ZrFePt4 in F-43m
functional: LAK
total magnetic moment per atom: 0.51 μB per atom

Ta7VC4 in Pm
functional: SCAN
near-Fermi-level density of states (DOS, window half-width ≈ 0.4 eV): 0.282 states/eV per atom

Y6IrS12 in R-3
functional: r²SCAN
remark: doubtful: two programs disagree under PBEsol
largest local spin magnetic moment μ_spin: 0.859 Bohr magnetons

Mo6SnGe in P4/mmm
functional: r²SCAN
enthalpy of formation: 0.20 eV per atom

cubic monocalcium silicate perovskite in Pm-3m, biaxial ε∥ = -2.25%, (001) plane
functional: GGA-PBEsol
effective mass of electrons: 0.41 m_e

Ti3Pd2PtIn3 in P-62m, ε_[0001] = +2.4%, uniaxial
functional: GGA-PBEsol
atomic volume: 17.3 A^3/atom

Ti2NbAl in P4/mmm, lattice parameters set to Ti2MoAl values
functional: r2SCAN+SOC
calculated bandgap: 0.00 eV

Ba2PdS in R-3m
functional: GGA-PBEsol
G_Hill: 19.40 GPa
Young's modulus (Voigt–Reuss–Hill average): 49.90 GPa
C11: 62.40 GPa
C12: 22.46 GPa
C13: 29.62 GPa